Simulation summary

Crystal	Space group	Case	Functional	Remark	Result
the reaction C2H6* → C2H5* + H* on Si/Ti-terminated Ti5Si3(0001)	-	-	rev-vdW-DF2	this method missed its lab check; the program warned about an electronic state	activation barrier from the adsorbed reactant 0.31 eV; energy of the transition state relative to the gas-phase reactant -0.06 eV
c-boron nitride	-	Sb substitutional on B, charge state 0, 1×10²⁰ defects per cm³	PBEsol (partly with r2SCAN force constants) + T-matrix and Boltzmann transport	the same calculation in r2SCAN missed its lab check; from a small supercell, whose images affect the defect strongly	mean phonon-defect scattering rate (3 THz) 4.3 ns⁻¹; mean phonon-defect scattering rate (4 THz) 30 ns⁻¹; mean phonon-defect scattering rate (6 THz) 680 ns⁻¹; mean phonon-defect scattering rate (8 THz) 130 ns⁻¹; mean phonon-defect scattering rate (12 THz) 230 ns⁻¹; mean phonon-defect scattering rate (16 THz) 180 ns⁻¹
wurtzite AlN doped with Ca on 6.25% of cation sites and charge-compensated by vacancies on 2.08% of the N sites	-	fully relaxed Al<sub>45</sub>Ca<sub>3</sub>N<sub>47</sub> supercell, one special quasi-random structure	HSE06	the same calculation in r2SCAN+rVV10 missed its lab check	optical permittivity perpendicular to c 4.26; optical permittivity along c 4.45
IGZO	P2/m, no. 10	O interstitial, Ga and Zn ordered in rows, charge -1, spin 1/2, about Cs symmetry, nucleus: O with 1 Ga at 1.96 Å and 3 In at 2.12 to 2.34 Å, 4.45 Å from the atom with the most spin	HSE06	this charge is never the stable one; the state is in doubt	net p spin on the atom (in its PAW sphere) 0.053 electrons
clean Ru(0001)	-	MoO2Cl2 adsorbed on a full inhibitor layer of trimethoxy(propyl)silane (bound by Si(nPr)(OMe)3 → SiC6H15O3* + ½ H2; 1.9 per nm²), supercell area of 1.57 nm²	r2SCAN+rVV10	it binds more strongly between the inhibitors; the adsorbed precursor is ionized, so this holds only at about one per cell	shortest distance from the molecule's Mo to an inhibitor's H 2.91 Å; height of the precursor's Mo above the undisturbed layer's top heavy atom 0.5 Å; net Bader charge of the adsorbed molecule -0.62 e
SiOCH model surface of methylated a-SiO<sub>2</sub> (2.8 Si-CH<sub>3</sub>/nm², 1.4 OH/nm²)	-	tris(dimethylamino)(methyl)silane adsorbed, supercell area of 1.45 nm²	rev-vdW-DF2//r2SCAN+rVV10	not checked against measurements; one patch of a glass that a learned potential made; the slab may have a lower form	molecular adsorption energy (negative if bound) -0.83 eV
NiAl(110) (clean surface)	-	W atom (bonded to 6 F, and to Ni of the surface) of intact adsorbed WF6, adsorbate coverage of 1.08 per nm²	RPBE ΔSCF on r2SCAN+rVV10 geometries	its lab check passed, but had no case like this; partly dissociated, with a bond stretched by over 18%; may be in another magnetic state; its calibration, in a metal, may not carry over; at best metastable, as a reacted form is lower; less sure for a transition metal in a compound	core-level W 4f7/2 binding energy (from the Fermi level, calibrated to one measured line) 33.73 eV
decomposition of surface-bound NH<sub>3</sub> to surface-bound NH<sub>2</sub> and H on Mo(321) with 9.0 coadsorbed C atoms per nm²	-	A = 1.11 nm²	harmonic transition-state theory on r2SCAN+rVV10//rev-vdW-DF2	the same calculation in rev-vdW-DF2 missed its lab check on clean surfaces' barriers; the surface itself rearranges; the search may have missed a lower arrangement of the layer; may include a further rebuilding of the surface	log10 of the forward rate constant in s⁻¹ (200 °C) 3.4; log10 of the forward rate constant in s⁻¹ (300 °C) 4.9; log10 of the forward rate constant in s⁻¹ (400 °C) 6.0